First-principles data

We ran r2SCAN on Sr2ZrPbO6 (space group C2/m) and found that its mean bond length between the Pb site and its 6 nearest neighbours is 2.162 Å.

When UVC2 (space group Pnma, #62) (uniaxially strained by +2.25% along [001]) is calculated with PBEsol, the electronic DOS in a window of about ±0.4 eV centered on the Fermi energy is 0.928 states/eV per atom, the E(ε) − E(0) is 6.550 meV per atom and the uniaxial stress (+ tensile, − compressive) is 8.059 GPa.